* CaFeCoC2 (space group I-4m2), (100) surface, 6.8 Å film: r2SCAN+rVV10 (remark: doubtful: it includes the strain energy of another functional's geometry) surface energy 2.4 J/m²
* Al5NAs4(010) surface (space group Cm), 3.8 Å thin film: r2SCAN surface energy 0.6 J/m²
* Cd2HgS2Se (space group Imm2), substitutional arsenic impurity at the selenium site, sublattice concentration 1/5: r2SCAN substitution energy 1.9 eV
* orthorhombic PtSi (space group Pnma): r2SCAN+rVV10 density of states within about 0.4 eV of the Fermi level 0.233 states/eV per atom
* Tl2ReCl6(111) surface (space group Fm-3m), 5.6 Å thin film: HISS (remark: not the ground state) electron affinity 3.9 eV
* Sr7H12Br2 (space group P-6), neutral hydrogen-site vacancy (14-fold site), calculated in a cell of 63 atoms: PBEsol net spin moment of the cell 1 μB, largest spin moment on one atom 0.028 μB
* CaZrV2O8 (space group I-4m2), (100) surface, 7.0 Å film: LDA+U calculated band gap 3.0 eV
* Si6GeSn5 (space group Cm), neutral Ge-on-Si antisite (site 3 of 6), 36-atom cell: HSE06 density of states within about 0.4 eV of the Fermi level 0.061 states/eV per atom